Simulation summary

| Compound | Space group | Case | Functional | Remark | Result |
|---|---|---|---|---|---|
| W3MoSi8 | P2/m | +0.8% uniaxial strain along [001] | DFT-PBEsol | - | volume 13 Å³/atom |
| trigonal In₂Ga₃AlN₆ | P3m1 | (112̄0) biaxial strain, ε = -1.6% | GFN1-xTB (tight binding) | - | energy relative to the unstrained cell 3.868 meV/atom; mean in-plane stress, positive in tension -2.761 GPa |
| NbSiCSn | P3m1 | - | PET-MAD-S 1.6 (machine-learned potential) | - | volume 17 Å³/atom |
| cubic NaSbF₆ | Fm3̄m | uniaxial [110] strain of +0.8% | RPBE | doubtful | hole mass (harmonic mean over directions) 5.278 m_e |
| hexagonal Mg₂In₂O₅ | P6₃/mmc | (112̄0) biaxial strain, ε = +2% | DFT (r2SCAN) | - | computed band gap 1.9 eV |
| W2Se3Te | P3m1 | - | PBE+rVV10L | - | formation energy -0.4 eV/atom |
| In₄Se₃S | - | ultrathin sheet | DFT-PBE | doubtful | electron affinity 4.6 eV |
| trigonal GaAl₂PAs₂ | P3m1 | (0001) biaxial strain, ε = +2% | DFT-PBEsol | - | lattice constant a 4.041 Å; lattice constant c 9.610 Å; density 3.721 g/cm³; mean distance to the nearest neighbour 2.425 Å; shortest distance from P to its first shell of neighbours 2.368 Å; longest distance from P to its first shell of neighbours 2.436 Å |
| trigonal TiMoSe₃Te | P3m1 | - | DFT (LDA) | doubtful: it includes the strain energy of another functional's geometry | formation energy -0.8 eV/atom |
| tetragonal ScGaAlN₃ | I4mm | - | DFT (LDA) | doubtful: it includes the strain energy of another functional's geometry | formation energy -1.6 eV/atom |
| tetragonal CdZnS₂ | P4̄m2 | (001) biaxial strain, ε = -4.5% | PET-MAD-S 1.6 (machine-learned potential) | - | volume 21 Å³/atom |
| monoclinic KFeTe₂ | C2/c | (010) biaxial strain, ε = -1.5% | DFT-PBE | - | volume 33 Å³/atom |
| rhombohedral Mg₂AsI | R3m | uniaxial [112̄0] strain of +1.5% | MACE-MPA-0 (machine-learned potential) | - | lowest optical phonon at the zone centre (negative if imaginary) 49.96 cm⁻¹ |
| SnGeSiN4 | Pm | +1% biaxial strain in the (001) plane | PET-OMAD-S (machine-learned potential) | - | energy relative to the unstrained cell 2.124 meV/atom; mean in-plane stress, positive in tension 2.627 GPa |
| orthorhombic LiAlTi₂O₆ | Pmm2 | under 3 GPa | DFT (r2SCAN) | - | hole mass (harmonic mean over directions) 2.315 m_e |
| hexagonal Gd₂O₃ | - | - | DFT (r2SCAN) | - | highest zone-centre vibration of the computed cell 582.7 cm⁻¹; largest spin moment on one atom 6.837 μB |
| trigonal TiPbS₂Se₂ | P3m1 | (0001) biaxial strain, ε = +0.75% | rev-vdW-DF2 | - | density of states within about 0.2 eV of the Fermi level 0.308 states/eV per atom |
| orthorhombic GeSn₃O₈ | Cmmm | - | DFT-PBE | - | volume 12 Å³/atom |
| MoSSe | P3m1 | on the lattice of HfSSe | r²SCAN+rVV10 | - | mean Fermi velocity 1.783 10⁵ m/s |
| MnNiCl4 | Cmmm | +1.5% shear strain between [001] and [010] | DFT-PBE | - | mean distance to the nearest neighbour 2.429 Å; shortest distance from Mn to its first shell of neighbours 2.460 Å; longest distance from Mn to its first shell of neighbours 2.547 Å |
| tetragonal LiZn₂InTe₄ | I4̄2m | under 0.5 GPa | DFT (LDA) | - | computed band gap 1.2 eV |
| wurtzite ZnO | P63mc | +2% uniaxial strain along [1-100] | DFT (LDA) | - | lowest optical phonon at the zone centre (negative if imaginary) 89.81 cm⁻¹ |
| AlBAs₂ | - | ultrathin sheet, keeping the AlBP₂ lattice | PBEsol+SOC | - | electron affinity 3.5 eV |
| monoclinic WMo₃S₄Te₄ | Pm | (001) biaxial strain, ε = +3% | HSE06@PBE | - | computed smallest direct gap 1.512 eV |